Compound	Symmetry	Functional	Result
Sc2Hf5Zr4	C2/m	DFT (r2SCAN)	free-carrier plasma energy without interband screening 3.30 eV; minimum Drude plasma frequency over polarization directions 3.22 eV; lowest plasmon frequency 8.05 eV; −Re(ε)/Im(ε) at a wavelength of 633 nm 0.37; percentage of solar radiation absorbed by an opaque slab 38 %; visible transmittance T_vis at a film thickness of 10 nm 30 %
K5Rb2O2I3	I4/mmm, #139	hybrid DFT (HSE06)	theoretical minimum direct energy gap 2.40 eV; theoretical E_gap with SO coupling 2.39 eV; theoretical SOC-corrected minimum direct gap 2.39 eV